Calculated properties

formula; space group; theory; remark; formation energy [eV per atom]
triclinic Be2AlGaSi2As6; P1; r2SCAN+D3(BJ); doubtful: it includes the strain energy of another functional's geometry; -0.34
monoclinic AgMgInTe3; Cm; DFT-PBEsol; -; -0.41
cubic Sc3S4; I-43d; TM; doubtful: it includes the strain energy of another functional's geometry; -1.92
tetragonal Be4ZnTe5; I-4m2; DFT-PBEsol; -; -0.35